Compound  Symmetry  Method  Volume per atom [Å³ per atom]
Fe2Pt5Zn  #139  MACE-MPA-0 (machine-learned potential)  14.6